Relaxed structures from a DFT study of an ordered alloy with Ag on 1 of 16 Mo sites in Mo (Im-3m); neutral Mo15Ag cell of symmetry Pm-3m, in tension along [100]

They can include metastable forms, forms that only their symmetry keeps from distorting, and reference structures, such as a clean host or a free molecule. Many lattices were held, and may come from another functional.

The crystal with its guest (Mo15Ag), relaxed in r2SCAN with the lattice free:
{"group": "Pm-3m", "cell": {"a": 6.316}, "sites": [["Ag", "1a", 0, 0, 0], ["Mo", "1b", 0.5, 0.5, 0.5], ["Mo", "3c", 0, 0.5, 0.5], ["Mo", "3d", 0, 0, 0.5], ["Mo", "8g", 0.2544, 0.2544, 0.2544]]}

The crystal with its guest (Mo15Ag), relaxed in r2SCAN with its tensile strain held at 1% and its other strains free:
{"group": "P4/mmm", "cell": {"a": 6.297, "c": 6.379}, "sites": [["Ag", "1a", 0, 0, 0], ["Mo", "1b", 0, 0, 0.5], ["Mo", "1c", 0.5, 0.5, 0], ["Mo", "1d", 0.5, 0.5, 0.5], ["Mo", "2e", 0, 0.5, 0.5], ["Mo", "2f", 0, 0.5, 0], ["Mo", "8r", 0.2543, 0.2543, 0.2547]]}

The crystal with its guest (Mo15Ag), relaxed in r2SCAN with its tensile strain held at 2.5% and its other strains free:
{"group": "P4/mmm", "cell": {"a": 6.27, "c": 6.473}, "sites": [["Ag", "1a", 0, 0, 0], ["Mo", "1b", 0, 0, 0.5], ["Mo", "1c", 0.5, 0.5, 0], ["Mo", "1d", 0.5, 0.5, 0.5], ["Mo", "2e", 0, 0.5, 0.5], ["Mo", "2f", 0, 0.5, 0], ["Mo", "8r", 0.254, 0.254, 0.2553]]}

The crystal with its guest (Mo15Ag), relaxed in r2SCAN with its tensile strain held at 5% and its other strains free:
{"group": "P4/mmm", "cell": {"a": 6.225, "c": 6.631}, "sites": [["Ag", "1a", 0, 0, 0], ["Mo", "1b", 0, 0, 0.5], ["Mo", "1c", 0.5, 0.5, 0], ["Mo", "1d", 0.5, 0.5, 0.5], ["Mo", "2e", 0, 0.5, 0.5], ["Mo", "2f", 0, 0.5, 0], ["Mo", "8r", 0.2534, 0.2534, 0.2564]]}

The crystal with its guest (Mo15Ag), relaxed in r2SCAN with its tensile strain held at 7.5% and its other strains free:
{"group": "P4/mmm", "cell": {"a": 6.181, "c": 6.789}, "sites": [["Ag", "1a", 0, 0, 0], ["Mo", "1b", 0, 0, 0.5], ["Mo", "1c", 0.5, 0.5, 0], ["Mo", "1d", 0.5, 0.5, 0.5], ["Mo", "2e", 0, 0.5, 0.5], ["Mo", "2f", 0, 0.5, 0], ["Mo", "8r", 0.2528, 0.2528, 0.2575]]}

The crystal with its guest (Mo15Ag), relaxed in r2SCAN with its tensile strain held at 10% and its other strains free:
{"group": "P4/mmm", "cell": {"a": 6.132, "c": 6.947}, "sites": [["Ag", "1a", 0, 0, 0], ["Mo", "1b", 0, 0, 0.5], ["Mo", "1c", 0.5, 0.5, 0], ["Mo", "1d", 0.5, 0.5, 0.5], ["Mo", "2e", 0, 0.5, 0.5], ["Mo", "2f", 0, 0.5, 0], ["Mo", "8r", 0.2519, 0.2519, 0.2586]]}

The crystal with its guest (Mo15Ag), relaxed in r2SCAN with its tensile strain held at 11.25% and its other strains free:
{"group": "P4/mmm", "cell": {"a": 6.105, "c": 7.026}, "sites": [["Ag", "1a", 0, 0, 0], ["Mo", "1b", 0, 0, 0.5], ["Mo", "1c", 0.5, 0.5, 0], ["Mo", "1d", 0.5, 0.5, 0.5], ["Mo", "2e", 0, 0.5, 0.5], ["Mo", "2f", 0, 0.5, 0], ["Mo", "8r", 0.2513, 0.2513, 0.2595]]}

The crystal with its guest (Mo15Ag), relaxed in r2SCAN with its tensile strain held at 15% and its other strains free:
{"group": "P4/mmm", "cell": {"a": 6.015, "c": 7.263}, "sites": [["Ag", "1a", 0, 0, 0], ["Mo", "1b", 0, 0, 0.5], ["Mo", "1c", 0.5, 0.5, 0], ["Mo", "1d", 0.5, 0.5, 0.5], ["Mo", "2e", 0, 0.5, 0.5], ["Mo", "2f", 0, 0.5, 0], ["Mo", "8r", 0.2497, 0.2497, 0.2622]]}

The crystal with its guest (Mo15Ag), relaxed in r2SCAN with its tensile strain held at 13.75% and its other strains free:
{"group": "P4/mmm", "cell": {"a": 6.044, "c": 7.184}, "sites": [["Ag", "1a", 0, 0, 0], ["Mo", "1b", 0, 0, 0.5], ["Mo", "1c", 0.5, 0.5, 0], ["Mo", "1d", 0.5, 0.5, 0.5], ["Mo", "2e", 0, 0.5, 0.5], ["Mo", "2f", 0, 0.5, 0], ["Mo", "8r", 0.25, 0.25, 0.2616]]}

The crystal with its guest (Mo15Ag), relaxed in r2SCAN with its tensile strain held at 12.5% and its other strains free:
{"group": "P4/mmm", "cell": {"a": 6.077, "c": 7.105}, "sites": [["Ag", "1a", 0, 0, 0], ["Mo", "1b", 0, 0, 0.5], ["Mo", "1c", 0.5, 0.5, 0], ["Mo", "1d", 0.5, 0.5, 0.5], ["Mo", "2e", 0, 0.5, 0.5], ["Mo", "2f", 0, 0.5, 0], ["Mo", "8r", 0.2506, 0.2506, 0.2606]]}

The crystal with its guest (Mo15Ag), relaxed in PBEsol with the lattice free:
{"group": "Pm-3m", "cell": {"a": 6.274}, "sites": [["Ag", "1a", 0, 0, 0], ["Mo", "1b", 0.5, 0.5, 0.5], ["Mo", "3c", 0, 0.5, 0.5], ["Mo", "3d", 0, 0, 0.5], ["Mo", "8g", 0.2545, 0.2545, 0.2545]]}

The crystal with its guest (Mo15Ag), relaxed in PBEsol with its tensile strain held at 1% and its other strains free:
{"group": "P4/mmm", "cell": {"a": 6.255, "c": 6.336}, "sites": [["Ag", "1a", 0, 0, 0], ["Mo", "1b", 0, 0, 0.5], ["Mo", "1c", 0.5, 0.5, 0], ["Mo", "1d", 0.5, 0.5, 0.5], ["Mo", "2e", 0, 0.5, 0.5], ["Mo", "2f", 0, 0.5, 0], ["Mo", "8r", 0.2543, 0.2543, 0.2548]]}

The crystal with its guest (Mo15Ag), relaxed in PBEsol with its tensile strain held at 2.5% and its other strains free:
{"group": "P4/mmm", "cell": {"a": 6.226, "c": 6.43}, "sites": [["Ag", "1a", 0, 0, 0], ["Mo", "1b", 0, 0, 0.5], ["Mo", "1c", 0.5, 0.5, 0], ["Mo", "1d", 0.5, 0.5, 0.5], ["Mo", "2e", 0, 0.5, 0.5], ["Mo", "2f", 0, 0.5, 0], ["Mo", "8r", 0.2541, 0.2541, 0.2554]]}

The crystal with its guest (Mo15Ag), relaxed in PBEsol with its tensile strain held at 5% and its other strains free:
{"group": "P4/mmm", "cell": {"a": 6.181, "c": 6.587}, "sites": [["Ag", "1a", 0, 0, 0], ["Mo", "1b", 0, 0, 0.5], ["Mo", "1c", 0.5, 0.5, 0], ["Mo", "1d", 0.5, 0.5, 0.5], ["Mo", "2e", 0, 0.5, 0.5], ["Mo", "2f", 0, 0.5, 0], ["Mo", "8r", 0.2535, 0.2535, 0.2564]]}

The crystal with its guest (Mo15Ag), relaxed in PBEsol with its tensile strain held at 7.5% and its other strains free:
{"group": "P4/mmm", "cell": {"a": 6.134, "c": 6.744}, "sites": [["Ag", "1a", 0, 0, 0], ["Mo", "1b", 0, 0, 0.5], ["Mo", "1c", 0.5, 0.5, 0], ["Mo", "1d", 0.5, 0.5, 0.5], ["Mo", "2e", 0, 0.5, 0.5], ["Mo", "2f", 0, 0.5, 0], ["Mo", "8r", 0.2528, 0.2528, 0.2574]]}

The crystal with its guest (Mo15Ag), relaxed in PBEsol with its tensile strain held at 10% and its other strains free:
{"group": "P4/mmm", "cell": {"a": 6.084, "c": 6.901}, "sites": [["Ag", "1a", 0, 0, 0], ["Mo", "1b", 0, 0, 0.5], ["Mo", "1c", 0.5, 0.5, 0], ["Mo", "1d", 0.5, 0.5, 0.5], ["Mo", "2e", 0, 0.5, 0.5], ["Mo", "2f", 0, 0.5, 0], ["Mo", "8r", 0.2519, 0.2519, 0.2586]]}

The crystal with its guest (Mo15Ag), relaxed in PBEsol with its tensile strain held at 12.5% and its other strains free:
{"group": "P4/mmm", "cell": {"a": 6.026, "c": 7.058}, "sites": [["Ag", "1a", 0, 0, 0], ["Mo", "1b", 0, 0, 0.5], ["Mo", "1c", 0.5, 0.5, 0], ["Mo", "1d", 0.5, 0.5, 0.5], ["Mo", "2e", 0, 0.5, 0.5], ["Mo", "2f", 0, 0.5, 0], ["Mo", "8r", 0.2506, 0.2506, 0.2605]]}

The crystal with its guest (Mo15Ag), relaxed in PBEsol with its tensile strain held at 15% and its other strains free:
{"group": "P4/mmm", "cell": {"a": 5.961, "c": 7.215}, "sites": [["Ag", "1a", 0, 0, 0], ["Mo", "1b", 0, 0, 0.5], ["Mo", "1c", 0.5, 0.5, 0], ["Mo", "1d", 0.5, 0.5, 0.5], ["Mo", "2e", 0, 0.5, 0.5], ["Mo", "2f", 0, 0.5, 0], ["Mo", "8r", 0.2499, 0.2499, 0.2615]]}

The crystal with its guest (Mo15Ag), relaxed in PBEsol with its tensile strain held at 11.25% and its other strains free:
{"group": "P4/mmm", "cell": {"a": 6.056, "c": 6.979}, "sites": [["Ag", "1a", 0, 0, 0], ["Mo", "1b", 0, 0, 0.5], ["Mo", "1c", 0.5, 0.5, 0], ["Mo", "1d", 0.5, 0.5, 0.5], ["Mo", "2e", 0, 0.5, 0.5], ["Mo", "2f", 0, 0.5, 0], ["Mo", "8r", 0.2512, 0.2512, 0.2596]]}

The crystal with its guest (Mo15Ag), relaxed in RPBE with the lattice free:
{"group": "Pm-3m", "cell": {"a": 6.368}, "sites": [["Ag", "1a", 0, 0, 0], ["Mo", "1b", 0.5, 0.5, 0.5], ["Mo", "3c", 0, 0.5, 0.5], ["Mo", "3d", 0, 0, 0.5], ["Mo", "8g", 0.2547, 0.2547, 0.2547]]}

The crystal with its guest (Mo15Ag), relaxed in RPBE with its tensile strain held at 1% and its other strains free:
{"group": "P4/mmm", "cell": {"a": 6.35, "c": 6.432}, "sites": [["Ag", "1a", 0, 0, 0], ["Mo", "1b", 0, 0, 0.5], ["Mo", "1c", 0.5, 0.5, 0], ["Mo", "1d", 0.5, 0.5, 0.5], ["Mo", "2e", 0, 0.5, 0.5], ["Mo", "2f", 0, 0.5, 0], ["Mo", "8r", 0.2545, 0.2545, 0.255]]}

The crystal with its guest (Mo15Ag), relaxed in RPBE with its tensile strain held at 2.5% and its other strains free:
{"group": "P4/mmm", "cell": {"a": 6.321, "c": 6.528}, "sites": [["Ag", "1a", 0, 0, 0], ["Mo", "1b", 0, 0, 0.5], ["Mo", "1c", 0.5, 0.5, 0], ["Mo", "1d", 0.5, 0.5, 0.5], ["Mo", "2e", 0, 0.5, 0.5], ["Mo", "2f", 0, 0.5, 0], ["Mo", "8r", 0.2543, 0.2543, 0.2556]]}

The crystal with its guest (Mo15Ag), relaxed in RPBE with its tensile strain held at 5% and its other strains free:
{"group": "P4/mmm", "cell": {"a": 6.276, "c": 6.687}, "sites": [["Ag", "1a", 0, 0, 0], ["Mo", "1b", 0, 0, 0.5], ["Mo", "1c", 0.5, 0.5, 0], ["Mo", "1d", 0.5, 0.5, 0.5], ["Mo", "2e", 0, 0.5, 0.5], ["Mo", "2f", 0, 0.5, 0], ["Mo", "8r", 0.2537, 0.2537, 0.2568]]}

The crystal with its guest (Mo15Ag), relaxed in RPBE with its tensile strain held at 7.5% and its other strains free:
{"group": "P4/mmm", "cell": {"a": 6.23, "c": 6.846}, "sites": [["Ag", "1a", 0, 0, 0], ["Mo", "1b", 0, 0, 0.5], ["Mo", "1c", 0.5, 0.5, 0], ["Mo", "1d", 0.5, 0.5, 0.5], ["Mo", "2e", 0, 0.5, 0.5], ["Mo", "2f", 0, 0.5, 0], ["Mo", "8r", 0.253, 0.253, 0.2579]]}

The crystal with its guest (Mo15Ag), relaxed in RPBE with its tensile strain held at 10% and its other strains free:
{"group": "P4/mmm", "cell": {"a": 6.18, "c": 7.005}, "sites": [["Ag", "1a", 0, 0, 0], ["Mo", "1b", 0, 0, 0.5], ["Mo", "1c", 0.5, 0.5, 0], ["Mo", "1d", 0.5, 0.5, 0.5], ["Mo", "2e", 0, 0.5, 0.5], ["Mo", "2f", 0, 0.5, 0], ["Mo", "8r", 0.2521, 0.2521, 0.2592]]}

The crystal with its guest (Mo15Ag), relaxed in RPBE with its tensile strain held at 12.5% and its other strains free:
{"group": "P4/mmm", "cell": {"a": 6.123, "c": 7.164}, "sites": [["Ag", "1a", 0, 0, 0], ["Mo", "1b", 0, 0, 0.5], ["Mo", "1c", 0.5, 0.5, 0], ["Mo", "1d", 0.5, 0.5, 0.5], ["Mo", "2e", 0, 0.5, 0.5], ["Mo", "2f", 0, 0.5, 0], ["Mo", "8r", 0.2508, 0.2508, 0.2613]]}

The crystal with its guest (Mo15Ag), relaxed in RPBE with its tensile strain held at 15% and its other strains free:
{"group": "P4/mmm", "cell": {"a": 6.059, "c": 7.324}, "sites": [["Ag", "1a", 0, 0, 0], ["Mo", "1b", 0, 0, 0.5], ["Mo", "1c", 0.5, 0.5, 0], ["Mo", "1d", 0.5, 0.5, 0.5], ["Mo", "2e", 0, 0.5, 0.5], ["Mo", "2f", 0, 0.5, 0], ["Mo", "8r", 0.25, 0.25, 0.2629]]}

The crystal with its guest (Mo15Ag), relaxed in RPBE with its tensile strain held at 11.25% and its other strains free:
{"group": "P4/mmm", "cell": {"a": 6.153, "c": 7.085}, "sites": [["Ag", "1a", 0, 0, 0], ["Mo", "1b", 0, 0, 0.5], ["Mo", "1c", 0.5, 0.5, 0], ["Mo", "1d", 0.5, 0.5, 0.5], ["Mo", "2e", 0, 0.5, 0.5], ["Mo", "2f", 0, 0.5, 0], ["Mo", "8r", 0.2515, 0.2515, 0.2603]]}
